Simulation summary

According to HSE06, the (010) orthorhombic AuV₂S₄ surface (Imm2) (top layer half a layer of Au, then 2 S, from the bulk band edges) has an IP of 5.01 eV.